compound  symmetry  theory  remark  formation energy [eV per atom]
orthorhombic Nb<sub>2</sub>WCo<sub>4</sub>Ag  Pmmm  PBEsol  -  0.10
tetragonal InNi<sub>2</sub>Al  P4/mmm  TM  doubtful: it includes the strain energy of another functional's geometry  -0.41
rhombohedral AuGaSe<sub>2</sub>  R-3m  rev-vdW-DF2  -  -0.20
antiperovskite Y<sub>3</sub>TlC  Pm-3m  PET-OMat-S (machine-learned potential)  -  -0.54